First-principles data

We ran PBE+D3(BJ) on beta-copper(I) chloride(112̄0) surface (7.6 Å thick film) (remark: doubtful: it includes the strain energy of another functional's geometry) and found that its γ_surf is 0.2 J m-2.
We ran PBEsol on monoclinic GeSiC(010) surface (C2/m) (6.9 Å thick film) (remark: doubtful: it includes the strain energy of another functional's geometry) and found that its γ_surf is 1.2 J m-2.
When monoclinic Pd₂Pt₃(001) surface (C2/m) (4.4 Å thick film) is calculated with PBEsol, the γ_surf is 2.2 J m-2.
When tetragonal iron monoboride(110) surface (I4₁/amd) (5.1 Å thick film) is calculated with r2SCAN (remark: doubtful: it includes the strain energy of another functional's geometry), the γ_surf is 2.2 J m-2.
When chalcopyrite magnesium silicon nitride(110) surface (6.5 Å thick film) is calculated with PBE, the γ_surf is 2.0 J m-2.
We ran PBE on monoclinic AlSc₄N₅(100) surface (C2/m) (18.2 Å thick film) and found that its γ_surf is 3.3 J m-2.
We ran PBEsol on monoclinic Sn₂Ni₃Sb₂(001) surface (C2/m) (15.4 Å thick film) and found that its γ_surf is 0.9 J m-2.
When trigonal tellurium(0001) surface (P3₁21) (4.0 Å thick film) is calculated with PBEsol, the γ_surf is 0.6 J m-2.
We ran SevenNet-0+D3(BJ) (machine-learned potential) on the (100) surface of alpha-cristobalite SiO2 (P41212) (5.0 Å film) and found that its γ_surf is 0.8 J m-2. As measured, SiO2 (phase not stated) has a mean surface energy of 0.287 J/m² (surface free energy in vacuo).
When B2 TiCo(110) surface (4.2 Å thick film) is calculated with r2SCAN (remark: doubtful: it includes the strain energy of another functional's geometry), the γ_surf is 2.2 J m-2.
We ran PBE on the (110) surface of W (Im-3m) (9.0 Å film) and found that its γ_surf is 3.3 J m-2. Measurements on W (Im-3m) find a mean surface energy of 2.9 J/m² (crystal-vapor).
We ran PBE on cubic lanthanum trihydride(110) surface (Fm3̄m) (5.9 Å thick film) and found that its γ_surf is 0.8 J m-2.
When the (11-20) surface of ScInAl2N4 (P3m1) (6.6 Å film) is calculated with PBEsol, the γ_surf is 1.6 J m-2.
When orthorhombic NbTiO₄(010) surface (Cmmm) (6.8 Å thick film) is calculated with PBEsol (remark: doubtful: it includes the strain energy of another functional's geometry), the γ_surf is 0.6 J m-2.
We ran MACE-MPA-0 (machine-learned potential) on tetragonal indium bismuthide(001) surface (P4/nmm) (20.1 Å thick film) and found that its γ_surf is 0.1 J m-2.
We ran PBE on a (001)-oriented surface of galena (lead(II) sulfide) (Fm3̄m) (9.0 Å thick film) and found that its γ_surf is 0.2 J m-2.